Simulation summary

When a bilayer of GaSe-type GaInSe2 (Se-Ga-In-Se from the bottom) on GaSe-type GaInSe2 (Se-In-Ga-Se from the bottom) sliding from AbbA BaaB to AbbA CbbC stacking (sites lettered from the bottom, anions in capitals) is calculated with DFT (LDA) (remark: not checked against measurements; the LDA lacks long-range dispersion), the interlayer binding energy (in AbbA CbbC stacking) is 10.00 meV/Å². When an O atom (bonded to 4 In; 3.60 Å from the defect) at an O vacancy (charge +2; the missing O was bonded to 1 In and 2 Ga; nearest metals Ga at 2.1 Å, Ga at 2.2 Å, In at 2.3 Å, Ga at 3.2 Å and In at 3.5 Å) in amorphous In-Ga oxide (In:Ga = 2:1) is calculated with HSE06 on r2SCAN geometries (remark: such values missed their lab check; a learned potential made the glass), the quadrupole coupling C_Q of ¹⁷O is 1.32 MHz. When In_i point defect near the interface of a-Al₂O₃ on a-InGaZn₄O₇ (4.5 Å into the amorphous Al2O3 from interface 2, bonded to 6 O at charge +3, bonded to 1 Al + 1 O at charge +1) is calculated with hybrid DFT (HSE06) (remark: one site in one model; one charge is only metastable; this method missed its lab check), the transition level above valence band of amorphous Al2O3 (+3/+1) is 2.97 eV, the transition level below conduction band of amorphous Al2O3 (+3/+1) is 2.47 eV, the transition level above valence band of amorphous InGaZn4O7 (+2/+1) is 2.58 eV, the transition level below conduction band of amorphous InGaZn4O7 (+2/+1) is -0.11 eV, the transition level above valence band of amorphous Al2O3 (+2/+1) is 2.43 eV and the transition level below conduction band of amorphous Al2O3 (+2/+1) is 3.01 eV. When the Li(Zn) defect in ordered Mg₀.₁₂₅Zn₀.₈₇₅Se (F4̄3m, No. 216) (an ordered alloy, on the 4b site with 4 Se neighbours at a mean 2.47 Å) is calculated with r2SCAN with HSE06 band edges + a hydrogenic model with r2SCAN's band mass (remark: the host's gap may be too narrow; this method missed its lab check), the transition level above valence band (0/-1) is 0.13 eV and the transition level below conduction band (0/-1) is 2.37 eV. When an In atom (bonded to 6 O at 2.06 to 2.42 Å) in amorphous oxide of In and Zn in the atomic ratio 1:2 (defect-free, quenched sample 7) is calculated with DFT (r2SCAN) (remark: such values missed their lab check, which had only other elements; a learned potential made the glass), the quadrupole coupling C_Q of ¹¹⁵In is -211 MHz and the field-gradient asymmetry η is 0.89. When an N atom (in C4H13N2OZr; bonded to 2 C and Zr, and to Ga of the surface) of the adsorbed product of the step O-Zr(NMe2)3* + H2O → O-Zr(NMe2)2(OH)* + HNMe2 (earlier: Zr(NMe2)4 binds at O-H and loses NMe2 as HNMe2) on a-InGaZnO₄ (6.9 OH/nm²) (coverage 0.86 per nm²) is calculated with r2SCAN ΔSCF on r2SCAN+rVV10 geometries (remark: not checked against measurements; one small patch, and a learned potential made the glass; the surface is metastable, as it has a lower form; the product may have lower forms), the core-level N 1s binding-energy shift (relative to N bonded to 2 C and Zr in gaseous Zr(NMe2)4) is 0.67 eV, the initial-state part of the N 1s shift (relative to N bonded to 2 C and Zr in gaseous Zr(NMe2)4) is 1.47 eV and the final-state (screening) part of the N 1s shift (relative to N bonded to 2 C and Zr in gaseous Zr(NMe2)4) is -0.80 eV. When the gas-phase oxidative addition TaHCp2 + GeH4 → TaH2(GeH3)Cp2 is calculated with ωB97X-D3(BJ), the transition-state entropy at 298 K and 1 bar (relative to the separated reactants, triplet path, step 1 of 2) is -134.5 J/(mol K) and the zero-point contribution to the transition-state enthalpy (relative to the separated reactants, triplet path, step 1 of 2) is 2.0 kJ/mol. When a freestanding 0.73 nm thick membrane with (100) surface orientation, made of PtAl (P2₁3, No. 198) (6 atomic layers, both faces Al/Pt-terminated and cut 0.92 Å above the next Al/Pt layer, with 4.2 O atoms/nm² adsorbed in an ordered layer on the top face, 300 K, current along the more conductive in-plane <100> axis) is calculated with PBEsol on rescaled r2SCAN geometries (remark: not checked against measurements), the ballistic conductance per width is 3.22 G₀/nm, the ballistic conductance per cross-sectional area is 0.341 ×10¹⁵ S/m², the ratio to the bulk's ballistic conductance per area is 1.64, the ratio to the bulk's conductivity (at the same constant relaxation time) is 1.04 and the ratio to the clean film's ballistic conductance (along the same crystal direction) is 0.699. We ran r2SCAN on HSE06 geometries on Ca on Y's site next to interstitial H in cubic Y2O3 (Ia-3) (charge -1, spin 1/2, on the Y site with 6 O at a mean 2.28 Å, about C1 symmetry, nucleus: O with 4 Y at 2.25 to 2.32 Å, 2.76 Å from the atom with the most spin) (remark: this charge is never the stable one) and found that its quadrupole coupling eQVzz/h of ¹⁷O is -0.81 MHz and its net spin on the atom (in its Voronoi cell) is 0.025 electrons. We ran DD-PBE0 on HSE06 geometries on the (Mg(Ga)–Zn(Ga)) defect complex in monoclinic Ga₂O₃ (charge 0, spin 1, on the Ga site with 4 O at a mean 1.84 Å and the Ga site with 6 O at a mean 2.00 Å, about C1 symmetry, nucleus: Ga with 4 O at 1.81 to 1.90 Å, 4.81 Å from the atom with the most spin) (remark: the ground state is unsure; the isotropic part lacks core polarization) and found that its isotropic ⁶⁹Ga hyperfine coupling a is -33.6 MHz and its axial ⁶⁹Ga hyperfine coupling b (A∥ = a + 2b) is -0.47 MHz. When Si₃H₈* dissociation into SiH₃SiHSiH₃* and H* on Si-terminated NbSi₂(101̄2) with 6.5 preadsorbed Br atoms per nm² (1.53 nm² cell) is calculated with harmonic transition-state theory on optB88-vdW//rev-vdW-DF2 (remark: the same calculation in rev-vdW-DF2 missed its lab check on clean surfaces' barriers; the surface itself rearranges; the layer rearranges into a higher form than its reference, and a lower one may exist; the barrier may be far too high, as the top wasn't joined to the reactant; getting through the layer probably has a higher barrier; no saddle, as the path falls straight to the products), the log10 of the reaction probability per collision from the gas (300 °C, if the layer doesn't block it) is -11.9. We ran r2SCAN+rVV10 + harmonic transition-state theory on rescaled rev-vdW-DF2 geometries and vibrations on subsurface H migration toward the (100) surface of Mo (the most weakly bound atom of an adsorbed layer of 10.1 H atoms/nm² (8 per cell), with the others left on the surface, from its most stable site up to 2.15 Å deep to that on the surface, no tunneling) (remark: not checked against measurements; the saddle leads to a state with another adatom moved; almost no barrier, so only a formal rate) and found that its log10 of the rate constant in s⁻¹ (200 °C) is 13.0, its log10 of the rate constant in s⁻¹ (300 °C) is 13.1 and its log10 of the rate constant in s⁻¹ (400 °C) is 13.1.